Within DFT-r2SCAN, Li4PtRuO6 [C2, #5] is found to have an E_above_hull of 42 meV per atom, a cohesive energy (E_coh) of 4.53 eV atom⁻¹, a mass density of 6.37 g/cm³ and a ΔE_f with SOC of -1.595 eV atom⁻¹.